Calculated properties

Compound  Symmetry  Functional  Modulus of rigidity [GPa]  Young's modulus [GPa]  expt.
Ta4Tc  I4/m  r2SCAN  85  227  -
CaZnSiO4  Pnma  r2SCAN  48  127  -
Li2LuBiTe4  P2/m  r²SCAN+rVV10  22  55  -
Pb5La2S8  C2/m  r²SCAN+rVV10  29  75  -
Pb2HfO6  Pbcn  r²SCAN+rVV10  59  157  -
Sc5Hg2B8  Immm  r2SCAN  111  263  -
Al6Zr20N15  Amm2  PBEsol  117  292  -
CsDyCdSe3  Cmcm  r2SCAN  16  40  -
Ba2La2Cu2Ti2O11  P4/mmm  r2SCAN  82  208  -
Y2ScPt2  R-3  r2SCAN  19  53  -
HfZrN  P3m1  r2SCAN  83  213  -
Ir2AgP2Cl  P4/nmm  r2SCAN  25  64  -
BaCaPd3PtTl2In2  Pm  PBEsol  12  34  -
Mg2Ga2Se5  P-3m1  r²SCAN+rVV10  23  57  -
BaHfP2  R-3m  r2SCAN  49  120  -
Rb3CaIO6  R-3c  r2SCAN  25  63  -
MnFeAs  P-62m  r2SCAN  48  121  -
aluminium arsenide  Pbam  r2SCAN  38  98  AlAs (F-43m): shear modulus 44 GPa, Young's modulus 116 GPa
LiMg7B16  P6/mmm  r2SCAN  123  288  -
Pd16B3  C2/c  r2SCAN  44  122  -
α-elemental boron  -  r2SCAN  210  476  B (amorphous): Young's modulus 441 GPa (rods, about 99 wt% boron); B (phase not stated): shear modulus 203 GPa
Sc3Ti2Ge3  P63/mcm  PBEsol  80  193  -
vanadium(II) oxide  Cmcm  r²SCAN+U  109  272  -
LiAgAu2Ti2O6  Cmcm  r2SCAN  47  127  -
Zr2CuBi3  P-4m2  r²SCAN+rVV10  43  111  -
NaIn3Se3  Pnnm  r²SCAN+rVV10  15  40  -
Na2PtAu3  R-3m  r2SCAN  40  106  -
ScPa3N4  P4/nmm  r2SCAN  105  272  -
Mg3Pd2  P4/mbm  r2SCAN  22  60  -
Cs4NiPtAs4  Pnnm  r2SCAN  10  25  -
niobium trisulphide-HP  -  r²SCAN+rVV10  31  75  -
TaNbS3  P6322  r2SCAN  75  183  -